tetragonal ordered AlP0.5Sb0.5 (I-42d), uniaxial [100] strain of -2.4%, laterally clamped | DFT-r2SCAN | directional harmonic mean hole mass ⟨1/m_h*⟩⁻¹ 0.315 m_0 | strain energy 4.908 meV atom⁻¹ | uniaxial stress σ (positive in tension) -2.683 GPa
orthorhombic La2MnCuSi4 (lanthanum manganese copper silicide) (Amm2) | DFT-r2SCAN | ΔE_f -0.61 eV per atom